Computed values

With DFT (r2SCAN), we obtain for BaPd4Si4 (barium palladium silicide) (I4/m) a number of electrons in occupied 5p states per Ba atom of 6.0, a mean energy of the filled barium 5p states measured from the Fermi level of -14.26 eV, a number of electrons in occupied 4d states per Pd atom of 9.3, a mean energy of the filled palladium 4d states measured from the Fermi level of -4.52 eV, a number of electrons in occupied 3p states per Si atom of 2.9 and a mean energy of the filled silicon 3p states measured from the Fermi level of -4.40 eV. Calculations on La2CuAlSe5 (lanthanum copper aluminum selenide) (Cmc2_1) with DFT (r2SCAN) yield a number of electrons in occupied 4p states per Se atom of 4.6 and a centre of gravity of the occupied Se 4p states with respect to the top of the valence band of -2.72 eV. With DFT (r2SCAN), we obtain for MnUSe3 (Cmcm) a number of electrons in occupied 3d states per Mn atom of 5.3, a centre of gravity of the occupied Mn 3d states with respect to the top of the valence band of -3.18 eV, a number of electrons in occupied 6d states per U atom of 2.3, a number of electrons in occupied 5f states per U atom of 2.9, a centre of gravity of the occupied U 5f states with respect to the top of the valence band of -0.91 eV and a number of electrons in occupied 4p states per Se atom of 4.6. With DFT (r2SCAN), we obtain for NaAs (sodium arsenide) (P2_12_12_1) a number of electrons in occupied 4s states per As atom of 1.7, a centre of gravity of the occupied As 4s states with respect to the top of the valence band of -10.49 eV, a number of electrons in occupied 4p states per As atom of 3.9 and a centre of gravity of the occupied As 4p states with respect to the top of the valence band of -2.52 eV. With r2SCAN+rVV10, we obtain for C13H8N2O5 (P-1) a number of electrons in occupied 2p states per C atom of 2.8, a centre of gravity of the occupied C 2p states with respect to the top of the valence band of -4.44 eV, a number of electrons in occupied 1s states per H atom of 0.7, a centre of gravity of the occupied H 1s states with respect to the top of the valence band of -5.34 eV, a number of electrons in occupied 2p states per O atom of 4.4 and a centre of gravity of the occupied O 2p states with respect to the top of the valence band of -3.07 eV. Calculations on NaTlW2O8 (sodium thallium tungsten oxide) (P2/c) with DFT (r2SCAN) yield a number of electrons in occupied 6s states per Tl atom of 0.7, a centre of gravity of the occupied Tl 6s states with respect to the top of the valence band of -5.30 eV, a number of electrons in occupied 6p states per Tl atom of 0.7, a centre of gravity of the occupied Tl 6p states with respect to the top of the valence band of -3.35 eV, a number of electrons in occupied 5d states per W atom of 3.1 and a centre of gravity of the occupied W 5d states with respect to the top of the valence band of -3.80 eV. With DFT (r2SCAN), we obtain for Na4CeO4 (sodium cerium oxide) (C2/m) a number of electrons in occupied 5d states per Ce atom of 1.5, a centre of gravity of the occupied Ce 5d states with respect to the top of the valence band of -1.94 eV, a number of electrons in occupied 4f states per Ce atom of 0.9, a centre of gravity of the occupied Ce 4f states with respect to the top of the valence band of -0.68 eV, a number of electrons in occupied 2p states per O atom of 5.0 and a centre of gravity of the occupied O 2p states with respect to the top of the valence band of -1.08 eV. With r2SCAN+rVV10, we obtain for ordered Sr0.5Ca0.5Bi2 (Pm) a number of electrons in occupied 6s states per Bi atom of 1.9, a mean energy of the filled bismuth 6s states measured from the Fermi level of -10.83 eV, a number of electrons in occupied 6p states per Bi atom of 3.7 and a mean energy of the filled bismuth 6p states measured from the Fermi level of -2.42 eV. Calculations on Y3IrB7 (yttrium iridium boride) (Cmcm) with DFT (r2SCAN) yield a number of electrons in occupied 4d states per Y atom of 2.1, a mean energy of the filled yttrium 4d states measured from the Fermi level of -3.46 eV, a number of electrons in occupied 5d states per Ir atom of 7.5, a mean energy of the filled iridium 5d states measured from the Fermi level of -4.80 eV, a number of electrons in occupied 2p states per B atom of 2.4 and a mean energy of the filled boron 2p states measured from the Fermi level of -4.56 eV. With DFT (r2SCAN), we obtain for barium hafnium sulfide (P4/mbm) a number of electrons in occupied 5p states per Ba atom of 6.0, a centre of gravity of the occupied Ba 5p states with respect to the top of the valence band of -12.39 eV, a number of electrons in occupied 5d states per Hf atom of 2.7, a number of electrons in occupied 3p states per S atom of 4.9 and a centre of gravity of the occupied S 3p states with respect to the top of the valence band of -2.22 eV. Calculations on C2H12FN6O3P (Cm) with r2SCAN+rVV10 yield a number of electrons in occupied 2p states per C atom of 1.8, a centre of gravity of the occupied C 2p states with respect to the top of the valence band of -6.12 eV, a number of electrons in occupied 1s states per H atom of 0.5, a centre of gravity of the occupied H 1s states with respect to the top of the valence band of -7.41 eV, a number of electrons in occupied 3p states per P atom of 1.1 and a centre of gravity of the occupied P 3p states with respect to the top of the valence band of -4.84 eV. Calculations on Mg(NO3)3 (Cc) with DFT (r2SCAN) yield a number of electrons in occupied 2p states per N atom of 1.7, a mean energy of the filled nitrogen 2p states measured from the Fermi level of -8.02 eV, a number of electrons in occupied 2p states per O atom of 4.5 and a mean energy of the filled oxygen 2p states measured from the Fermi level of -3.44 eV. Calculations on CsLaW2O8 (C2/c) with DFT (r2SCAN) yield a number of electrons in occupied 5p states per Cs atom of 5.9, a centre of gravity of the occupied Cs 5p states with respect to the top of the valence band of -5.57 eV, a number of electrons in occupied 5d states per La atom of 1.1, a centre of gravity of the occupied La 5d states with respect to the top of the valence band of -2.54 eV, a number of electrons in occupied 4f states per La atom of 0.2 and a centre of gravity of the occupied La 4f states with respect to the top of the valence band of -1.57 eV. With DFT (r2SCAN), we obtain for the Zr-Rh-Cu compound ZrRhCu (Imm2) a number of electrons in occupied 4d states per Zr atom of 3.1, a mean energy of the filled zirconium 4d states measured from the Fermi level of -2.59 eV, a number of electrons in occupied 4d states per Rh atom of 8.4, a mean energy of the filled rhodium 4d states measured from the Fermi level of -2.63 eV, a number of electrons in occupied 3d states per Cu atom of 9.7 and a mean energy of the filled copper 3d states measured from the Fermi level of -3.07 eV. With DFT (r2SCAN), we obtain for SrTe2O6 (P312) a number of electrons in occupied 5s states per Te atom of 1.2, a centre of gravity of the occupied Te 5s states with respect to the top of the valence band of -9.56 eV, a number of electrons in occupied 5p states per Te atom of 1.5, a centre of gravity of the occupied Te 5p states with respect to the top of the valence band of -6.13 eV, a number of electrons in occupied 2p states per O atom of 5.0 and a centre of gravity of the occupied O 2p states with respect to the top of the valence band of -3.62 eV. Calculations on (NH4)2Pt(C2O4)2·2H2O (P2_1/c) with r2SCAN+rVV10 yield a number of electrons in occupied 2p states per C atom of 1.9, a centre of gravity of the occupied C 2p states with respect to the top of the valence band of -7.25 eV, a number of electrons in occupied 2p states per O atom of 4.7 and a centre of gravity of the occupied O 2p states with respect to the top of the valence band of -4.30 eV. With DFT (r2SCAN), we obtain for ScNiZn3 (Pm-3m) a number of electrons in occupied 3d states per Sc atom of 2.3, a mean energy of the filled scandium 3d states measured from the Fermi level of -1.78 eV, a number of electrons in occupied 3d states per Ni atom of 9.0, a mean energy of the filled nickel 3d states measured from the Fermi level of -1.69 eV, a number of electrons in occupied 3d states per Zn atom of 10 and a mean energy of the filled zinc 3d states measured from the Fermi level of -7.23 eV. Calculations on Nb2WAu (Cmmm) with DFT (r2SCAN) yield a number of electrons in occupied 4d states per Nb atom of 4.3, a mean energy of the filled niobium 4d states measured from the Fermi level of -2.23 eV, a number of electrons in occupied 5d states per W atom of 4.8, a mean energy of the filled tungsten 5d states measured from the Fermi level of -2.54 eV, a number of electrons in occupied 5d states per Au atom of 9.6 and a mean energy of the filled gold 5d states measured from the Fermi level of -5.28 eV. With DFT (r2SCAN), we obtain for the Ag-Zn-Ga-Sn compound Ag7ZnGa2Sn2 (Cmmm) a number of electrons in occupied 4d states per Ag atom of 9.8, a mean energy of the filled silver 4d states measured from the Fermi level of -5.01 eV, a number of electrons in occupied 3d states per Zn atom of 10, a mean energy of the filled zinc 3d states measured from the Fermi level of -7.62 eV, a number of electrons in occupied 4s states per Ga atom of 1.4 and a mean energy of the filled gallium 4s states measured from the Fermi level of -5.97 eV. Calculations on SrLaTiO4 (strontium lanthanum titanium oxide) (Aem2) with r2SCAN+U yield a number of electrons in occupied 5d states per La atom of 1.2, a centre of gravity of the occupied La 5d states with respect to the top of the valence band of -5.24 eV, a number of electrons in occupied 4f states per La atom of 0.2, a centre of gravity of the occupied La 4f states with respect to the top of the valence band of -4.38 eV, a number of electrons in occupied 3d states per Ti atom of 2.2 and a centre of gravity of the occupied Ti 3d states with respect to the top of the valence band of -3.85 eV. Calculations on ZrFe2Si2 (zirconium iron silicide) (I4/mmm) with DFT (r2SCAN) yield a number of electrons in occupied 4d states per Zr atom of 3.3, a mean energy of the filled zirconium 4d states measured from the Fermi level of -2.73 eV, a number of electrons in occupied 3d states per Fe atom of 6.8, a mean energy of the filled iron 3d states measured from the Fermi level of -3.04 eV, a number of electrons in occupied 3p states per Si atom of 3.1 and a mean energy of the filled silicon 3p states measured from the Fermi level of -4.17 eV. Calculations on Rb3CaF6 (rubidium calcium fluoride) (P-1) with DFT (r2SCAN) yield a number of electrons in occupied 4p states per Rb atom of 6.0, a centre of gravity of the occupied Rb 4p states with respect to the top of the valence band of -7.29 eV, a number of electrons in occupied 2p states per F atom of 5.7 and a centre of gravity of the occupied F 2p states with respect to the top of the valence band of -1.02 eV. With DFT (r2SCAN), we obtain for HfCo2Ga3 (P6/mmm) a number of electrons in occupied 5d states per Hf atom of 2.9, a mean energy of the filled hafnium 5d states measured from the Fermi level of -2.33 eV, a number of electrons in occupied 3d states per Co atom of 8.0, a mean energy of the filled cobalt 3d states measured from the Fermi level of -1.72 eV, a number of electrons in occupied 4s states per Ga atom of 1.0 and a mean energy of the filled gallium 4s states measured from the Fermi level of -7.73 eV. Calculations on Ra2P7I (P21/m) with r2SCAN+rVV10 yield a number of electrons in occupied 3p states per P atom of 3.6, a number of electrons in occupied 5p states per I atom of 5.7 and a centre of gravity of the occupied I 5p states with respect to the top of the valence band of -2.75 eV.